monoclinic Ga3In3SeTe5 [#8], point defect Al_Ga (site 2 of 3), 1 in every 9 substituted; HSE06+D3(BJ); substitution energy E_sub -0.14 eV
rhombohedral Ag5Al3 [#160], point defect Li_Ag (site 4 of 5), 1 in every 20 substituted; MACE-MPA-0 (machine-learned potential); substitution energy E_sub -0.44 eV